Computed values

r²SCAN run on P diffusion along the coincidence interface of Ru(0001) with N-terminated TiN(111), matched at 16:13 surface cells, rotated by 13.9°, TiN strained by 0.3% and 0.3% (remark: this method missed its lab check; an idealized interface) finished: P_Ru–V_Ru pair migration barrier along [2-1-10] = 1.65 eV, P_Ru–V_Ru pair migration barrier along [01-10] = 1.65 eV, phosphorus interstitial or interstitialcy migration barrier in the [2-1-10] direction = 1.85 eV, phosphorus interstitial or interstitialcy migration barrier in the [01-10] direction = 1.85 eV